formula & space group & system & method & remark & result & expt. \\
\hline
Zn2Ge2N3Cl3 & R3, no. 146 & - & PET-OMAD-S (machine-learned potential) & - & elastic stiffness constant C44 7.22 GPa; ν_VRH 0.350 & - \\
rhombohedral barium titanate & - & under biaxial strain of +1.5% in the (0001) plane & GLLB-SC & - & calculated band gap Eg 4.71 eV & unstrained BaTiO3 (tetragonal, P4mm): band gap 3.26 eV (298 K) \\
rutile GeO2 & P42/mnm & - & HSE06@PBE & - & calculated band gap Eg 2.96 eV & optical gap 5.35 eV (rutile, direct-allowed transition) \\
GaAlN2 & Pm & - & LDA & doubtful: it includes the strain energy of another functional's geometry & heat of formation -0.95 eV/atom & - \\